First-principles data

We ran r²SCAN + SOC on holes in the valence band of YSnF7 (space group P21/c, no. 14) (remark: The holes are so heavy that they may hop rather than move in bands, which the calculation assumes) and found that its Seebeck coefficient at 300 K (doping 1e+18 per cm³) is 779 μV/K, its Seebeck coefficient at 300 K (doping 1e+19 per cm³) is 581 μV/K, its Seebeck coefficient at 300 K (doping 1e+20 per cm³) is 382 μV/K and its Seebeck coefficient at 300 K (doping 1e+21 per cm³) is 182 μV/K.